Q: What does PBEsol give for Ag_Ru substitution at the Σ3 (112)[1-10] STGB in CsCl-type RuAl (with 1.15 solute atoms per square nanometre) (remark: not checked against measurements; the solute's site lies off the boundary plane)?
A: The segregation energy from the same sort of site in bulk RuAl (negative if bound) (most stable site) is -0.07 eV.